HfLi$_4$S$_4$ in I-42m, tetragonal; PBEsol; low-frequency dielectric constant 6.7